PBEsol gives the Fe-Pt-Ni compound FePt3Ni2 in P1 (P1 atomic arrangement) a heat of formation of -0.10 eV per atom.